formula, symmetry, functional, heat of formation [eV/atom]
GaRhV2O8, No. 12, r²SCAN+U, -2.0
TiTaPd6, No. 194, DFT (r2SCAN), -0.5
Cs3Sn2Cl7, No. 139, r²SCAN+rVV10, -1.8
Ba4CoTa2NbO12, R-3m, DFT (r2SCAN), -3.1
stannite-type Cu2ZnGeS4, -, B3LYP, -0.6
W17InAs2, No. 123, DFT (r2SCAN), 0.0
Tl2Ti2O5, No. 12, DFT (r2SCAN), -2.5
Sc2TeSe2, No. 166, r²SCAN+rVV10, -1.7